Simulation summary

compound, case, method, remark, ¹⁷O quadrupole coupling constant (C_Q) [MHz]
amorphous InGaZnO4, "O atom (bonded to 1 Ga and 2 Zn; 3.30 Å from the defect) at interstitial H (charge -1; as H on metal; nearest metals Zn at 1.6 Å, In at 2.1 Å, Zn at 2.8 Å, In at 3.0 Å and Ga at 3.3 Å)", HSE06 on r2SCAN geometries, such values missed their lab check; a learned potential made the glass; usually not the lowest form at this charge, 3.32